α-cristobalite SiO2(101) surface with 4.9 single silanol groups per nm², band of the O-H stretch of hydrogen-bonded OH bonded to Si (2 modes per cell) at the reacting site before the step Hf-O-H* + TiCl4 → Hf-O-TiCl3* + HCl (earlier: HfCl4 binds at O-H and loses Cl as HCl, then H2O replaces the grafted group's Cl with OH, releasing HCl (three times)), 1.6 nm² cell by r2SCAN+rVV10 (remark: such values missed their lab check in r2SCAN+rVV10) -> position of the band's lowest-lying mode in the harmonic approximation 3330 cm-1, max. harmonic freq. in the band 3359 cm-1, harmonic frequency (E ⊥ surface) 3355 cm-1, infrared absorption wavenumber (harmonic approx., in-plane field) 3336 cm-1